| formula | symmetry | system | method | result |
|---|---|---|---|---|
| lithium cobalt silicide LiCo2Si | No. 225 | keeping the MnCo2Si lattice | AM05 | average DOS within approximately ±0.2 eV of the Fermi level 0.703 states/eV per atom; avg. Fermi velocity vF 3.328 10⁵ m/s; largest local magnetic moment (spin contribution) 0.000 Bohr magnetons |
| ordered PbGe0.25Sn0.75 | No. 3 | - | PET-OMat-S (machine-learned potential) | volume 38.3 Å³/atom |